Task: estimate the r²SCAN ΔSCF on r²SCAN+rVV10 geometries result for a surface Cu atom (bonded to O; 1.1 Å below the adsorbate-free surface's top heavy atom; one of 2 alike) beside reacted NF3 (split into NO (with O from the slab, with no bond to the surface) and 3 × F (on Cu)) on clean Cu$_2$O(111) (coverage = 0.81/nm2) (remark: its lab check passed, but had no case like this; another termination may be more stable; the surface is metastable, as it has a lower form; includes a rearrangement of the slab; other products may be lower; less sure, as electrons probably drifted into a level that the hole pulls down; less sure for a transition metal in a compound).
Answer: copper 2p3/2 core-electron binding energy shift (ΔCEBE) from the same level in the substrate -0.17 eV and Cu 2p3/2 final-state shift vs. the substrate line -0.02 eV